Simulation summary

| Crystal | Space group | Theory | Theoretical direct gap E_g,dir [eV] | expt. |
|---|---|---|---|---|
| zinc-blende GaN | F-43m | DFT-PBEsol | 1.702 | band gap = 3.3 eV (zincblende, 0 K, direct) |